Computed values

BaPt in P63/mmc, #194, r2SCAN-optimized geometry by r2SCAN with spin–orbit coupling + Boltzmann transport with a constant relaxation time (remark: the same calculation in r2SCAN missed its lab check on Hall coefficients for a constant mean free path; a component's sign depends on the scattering that is assumed) → ordinary low-field Hall coefficient R_H for B ∥ a at 295 K (negative for electrons) 21.9 ×10⁻¹⁰ m³/C, 295 K low-field ordinary Hall coefficient (B along c, electrons negative, holes positive) 9.46 ×10⁻¹⁰ m³/C, directionally averaged low-field Hall coefficient R_0 at T = 295 K 17.7 ×10⁻¹⁰ m³/C
HF on hydroxylated w-ZnO(0001) with 5.6 bridge-bonded OH per nm², coverage 0.92 per nm², reacted: split into F (on Zn) and H (on O), 1 F-H bond opened by rev-vdW-DF2//r2SCAN+rVV10 (remark: not checked against measurements; the slab has an unscreened polarization field; other products may be lower) → reactive adsorption energy E_ads vs. gas-phase adsorbate (more negative = stronger binding) -1.58 eV
the (42-63) twin boundary in WC-type MoP by DFT-r2SCAN → closest Mo-Mo approach 2.76 Å, shortest Mo–P interatomic distance 2.34 Å, closest P-P approach 2.22 Å
bare NiAl(110), F atom (in F5W; bonded to W; one of 2 alike) of reacted WF6 (split into F5W (on Al and Ni) and F (on Al)), coverage 1.08 per nm² by r2SCAN on r2SCAN+rVV10 geometries (remark: other products may be lower) → ground-state Bader charge of F -0.59 e, Bader charge on F in the core-hole state, including the charge of the hole 0.02 e, Bader electrons gained by the adsorbate upon core-hole creation (overestimates the charge transfer) 0.83, CLS_max − CLS_min for F 1s over like atoms (initial state) 0.22 eV